Relaxed structures from a DFT study of C on S's site next to W on Mo's site in MoS2 (P63/mmc); 2H polytype, at the measured lattice

They can include metastable forms, forms that only their symmetry keeps from distorting, and reference structures, such as a clean host or a free molecule. Many lattices were held, and may come from another functional. Learned potentials proposed many of the starting structures, and made any amorphous part.

A supercell with the defect (1 C, 23 Mo, 47 S and 1 W atoms), relaxed in r2SCAN:
72
Lattice="0 10.9777 0 9.507 -5.4889 0 -3.169 0 -12.324" pbc="T T T"
S 6.336 -1.838 -10.908
S 3.15 -1.844 -10.785
S -1.565 0.906 -10.79
S 1.6 0.906 -10.772
S 4.754 0.931 -10.785
S 0.015 3.645 -10.785
S 3.165 3.657 -10.765
S 6.336 3.672 -10.775
S -1.589 6.42 -10.785
S 1.565 6.394 -10.771
S 4.728 6.395 -10.789
S -0.001 9.146 -10.765
W 6.335 -3.64 -9.271
Mo 4.778 -0.934 -9.263
Mo -1.615 4.554 -9.262
Mo 1.59 -0.927 -9.22
Mo 0.014 1.822 -9.223
Mo 3.18 1.827 -9.219
Mo 6.335 1.836 -9.228
Mo 1.573 4.561 -9.219
Mo 4.748 4.579 -9.223
Mo -0.017 7.316 -9.218
Mo 3.149 7.311 -9.222
Mo -1.585 10.068 -9.224
C 6.336 -1.844 -8.355
S 3.202 -1.838 -7.681
S -1.603 0.949 -7.685
S 1.596 0.908 -7.667
S 4.777 0.885 -7.682
S -0.038 3.649 -7.681
S 3.17 3.661 -7.666
S 6.336 3.666 -7.671
S -1.612 6.374 -7.682
S 1.568 6.396 -7.666
S 4.768 6.437 -7.685
S -0.005 9.151 -7.667
S 6.338 -3.647 -4.644
S 1.586 -0.91 -4.644
S 4.76 -0.912 -4.645
S 7.918 -0.912 -4.645
S -0.001 1.836 -4.644
S 3.172 1.835 -4.644
S 6.339 1.835 -4.644
S 1.584 4.579 -4.645
S 4.754 4.581 -4.643
S 7.923 4.581 -4.642
S -0.001 7.326 -4.645
S 3.171 7.326 -4.646
Mo 7.922 -4.567 -3.091
Mo 3.172 -1.823 -3.091
Mo 6.339 -1.824 -3.085
Mo 1.586 0.921 -3.092
Mo 4.756 0.919 -3.091
Mo 7.924 0.921 -3.092
Mo 0 3.666 -3.091
Mo 3.171 3.665 -3.091
Mo 6.339 3.666 -3.091
Mo 1.586 6.411 -3.094
Mo 4.755 6.411 -3.091
Mo 0.001 9.155 -3.09
S 6.337 -3.655 -1.534
S 1.586 -0.909 -1.537
S 4.752 -0.908 -1.534
S 7.923 -0.906 -1.536
S 0.001 1.835 -1.539
S 3.171 1.835 -1.538
S 6.339 1.836 -1.537
S 1.587 4.582 -1.54
S 4.755 4.58 -1.536
S 7.923 4.58 -1.536
S 0.001 7.325 -1.538
S 3.169 7.325 -1.537

A supercell with the defect (1 C, 23 Mo, 47 S and 1 W atoms), relaxed in HSE06:
72
Lattice="0 10.9777 0 9.507 -5.4889 0 -3.169 0 -12.324" pbc="T T T"
S 6.335 -1.835 -10.874
S 3.144 -1.844 -10.772
S -1.562 0.899 -10.779
S 1.598 0.906 -10.756
S 4.749 0.935 -10.773
S 0.02 3.646 -10.772
S 3.165 3.656 -10.751
S 6.335 3.668 -10.758
S -1.586 6.424 -10.773
S 1.565 6.394 -10.755
S 4.724 6.388 -10.779
S -0.001 9.144 -10.751
W 6.334 -3.658 -9.276
Mo 4.763 -0.925 -9.268
Mo -1.601 4.563 -9.266
Mo 1.587 -0.927 -9.22
Mo 0.011 1.823 -9.225
Mo 3.178 1.828 -9.219
Mo 6.335 1.832 -9.229
Mo 1.575 4.561 -9.219
Mo 4.746 4.576 -9.224
Mo -0.016 7.317 -9.218
Mo 3.151 7.311 -9.224
Mo -1.583 10.065 -9.224
C 6.335 -1.841 -8.404
S 3.198 -1.838 -7.697
S -1.601 0.943 -7.7
S 1.593 0.908 -7.684
S 4.773 0.887 -7.698
S -0.035 3.649 -7.697
S 3.17 3.66 -7.68
S 6.336 3.662 -7.689
S -1.61 6.376 -7.697
S 1.57 6.396 -7.683
S 4.765 6.432 -7.699
S -0.005 9.15 -7.681
S 6.339 -3.647 -4.626
S 1.587 -0.909 -4.626
S 4.76 -0.911 -4.627
S 7.919 -0.91 -4.626
S 0 1.837 -4.627
S 3.172 1.836 -4.626
S 6.339 1.836 -4.627
S 1.585 4.58 -4.627
S 4.755 4.581 -4.626
S 7.923 4.582 -4.625
S 0 7.326 -4.627
S 3.172 7.326 -4.628
Mo 7.923 -4.566 -3.089
Mo 3.172 -1.823 -3.09
Mo 6.34 -1.823 -3.084
Mo 1.586 0.922 -3.091
Mo 4.756 0.92 -3.09
Mo 7.924 0.922 -3.09
Mo 0.001 3.667 -3.09
Mo 3.171 3.666 -3.09
Mo 6.34 3.666 -3.089
Mo 1.587 6.412 -3.091
Mo 4.756 6.411 -3.09
Mo 0.002 9.156 -3.089
S 1.586 -0.908 -1.552
S 7.925 -0.906 -1.551
S 0.002 1.836 -1.553
S 3.171 1.836 -1.553
S 6.34 1.837 -1.552
S 1.587 4.582 -1.554
S 4.755 4.581 -1.552
S 7.923 4.581 -1.551
S 0.002 7.326 -1.553
S 3.17 7.326 -1.552
S 6.338 -3.654 -1.55
S 4.753 -0.907 -1.55

A supercell with the defect (1 C, 23 Mo, 47 S and 1 W atoms), relaxed in PBEsol:
72
Lattice="0 10.9777 0 9.507 -5.4889 0 -3.169 0 -12.324" pbc="T T T"
S 6.334 -1.838 -10.9
S 3.147 -1.849 -10.779
S -1.563 0.901 -10.786
S 1.598 0.902 -10.766
S 4.751 0.929 -10.78
S 0.014 3.641 -10.779
S 3.162 3.652 -10.759
S 6.334 3.668 -10.769
S -1.59 6.418 -10.779
S 1.563 6.391 -10.765
S 4.723 6.39 -10.785
S -0.002 9.141 -10.76
W 6.333 -3.647 -9.271
Mo 4.773 -0.935 -9.262
Mo -1.614 4.553 -9.26
Mo 1.588 -0.931 -9.217
Mo 0.012 1.817 -9.22
Mo 3.178 1.823 -9.216
Mo 6.333 1.833 -9.226
Mo 1.572 4.557 -9.216
Mo 4.745 4.575 -9.222
Mo -0.019 7.312 -9.215
Mo 3.147 7.306 -9.219
Mo -1.586 10.064 -9.222
C 6.334 -1.845 -8.358
S 3.2 -1.841 -7.683
S -1.603 0.941 -7.686
S 1.595 0.903 -7.668
S 4.774 0.883 -7.684
S -0.038 3.646 -7.682
S 3.169 3.657 -7.667
S 6.335 3.663 -7.672
S -1.613 6.372 -7.683
S 1.566 6.392 -7.666
S 4.765 6.43 -7.686
S -0.007 9.147 -7.667
S 6.34 -3.644 -4.64
S 1.588 -0.907 -4.643
S 4.761 -0.908 -4.642
S 7.92 -0.907 -4.641
S 0 1.841 -4.643
S 3.173 1.839 -4.644
S 6.341 1.838 -4.644
S 1.586 4.582 -4.644
S 4.756 4.585 -4.643
S 7.925 4.585 -4.642
S 0.001 7.329 -4.645
S 3.174 7.33 -4.645
Mo 7.925 -4.563 -3.092
Mo 3.173 -1.819 -3.093
Mo 6.341 -1.82 -3.085
Mo 1.588 0.925 -3.095
Mo 4.757 0.923 -3.094
Mo 7.926 0.926 -3.094
Mo 0.002 3.671 -3.093
Mo 3.173 3.669 -3.094
Mo 6.341 3.669 -3.094
Mo 1.588 6.415 -3.097
Mo 4.757 6.414 -3.093
Mo 0.003 9.159 -3.093
S 6.339 -3.652 -1.539
S 1.587 -0.904 -1.543
S 4.754 -0.904 -1.539
S 7.926 -0.902 -1.54
S 0.004 1.839 -1.544
S 3.172 1.839 -1.544
S 6.341 1.84 -1.543
S 1.589 4.586 -1.545
S 4.756 4.583 -1.542
S 7.924 4.583 -1.542
S 0.004 7.329 -1.544
S 3.17 7.329 -1.543

A supercell with the defect (1 C, 23 Mo, 47 S and 1 W atoms), relaxed in RPBE:
72
Lattice="0 10.9777 0 9.507 -5.4889 0 -3.169 0 -12.324" pbc="T T T"
S 6.335 -1.837 -10.916
S 3.149 -1.847 -10.796
S -1.562 0.903 -10.803
S 1.6 0.904 -10.784
S 4.753 0.93 -10.797
S 0.014 3.642 -10.796
S 3.164 3.654 -10.776
S 6.335 3.67 -10.787
S -1.589 6.419 -10.797
S 1.564 6.392 -10.783
S 4.725 6.392 -10.802
S -0.001 9.143 -10.776
W 6.334 -3.644 -9.269
Mo 4.776 -0.934 -9.261
Mo -1.614 4.554 -9.26
Mo 1.59 -0.929 -9.218
Mo 0.014 1.819 -9.222
Mo 3.179 1.824 -9.217
Mo 6.334 1.834 -9.227
Mo 1.572 4.559 -9.217
Mo 4.747 4.576 -9.222
Mo -0.018 7.313 -9.216
Mo 3.148 7.308 -9.221
Mo -1.585 10.065 -9.223
C 6.335 -1.844 -8.337
S 3.203 -1.84 -7.667
S -1.602 0.944 -7.67
S 1.596 0.905 -7.653
S 4.776 0.883 -7.668
S -0.039 3.647 -7.666
S 3.17 3.658 -7.653
S 6.336 3.664 -7.657
S -1.613 6.372 -7.668
S 1.567 6.393 -7.652
S 4.765 6.433 -7.669
S -0.005 9.148 -7.653
S 6.339 -3.644 -4.66
S 1.587 -0.908 -4.658
S 4.761 -0.91 -4.661
S 7.918 -0.909 -4.661
S 0 1.839 -4.659
S 3.172 1.838 -4.658
S 6.339 1.837 -4.659
S 1.585 4.581 -4.658
S 4.755 4.583 -4.657
S 7.924 4.583 -4.656
S 0 7.328 -4.659
S 3.172 7.328 -4.66
Mo 7.923 -4.564 -3.092
Mo 3.173 -1.821 -3.093
Mo 6.34 -1.821 -3.088
Mo 1.587 0.923 -3.094
Mo 4.757 0.921 -3.093
Mo 7.925 0.924 -3.094
Mo 0 3.669 -3.093
Mo 3.172 3.668 -3.093
Mo 6.34 3.668 -3.092
Mo 1.587 6.414 -3.095
Mo 4.756 6.413 -3.093
Mo 0.002 9.158 -3.091
S 6.338 -3.652 -1.523
S 1.587 -0.906 -1.525
S 4.753 -0.906 -1.523
S 7.924 -0.904 -1.526
S 0.001 1.837 -1.528
S 3.172 1.837 -1.527
S 6.34 1.838 -1.526
S 1.587 4.584 -1.528
S 4.755 4.582 -1.525
S 7.923 4.583 -1.524
S 0.002 7.327 -1.526
S 3.17 7.328 -1.526
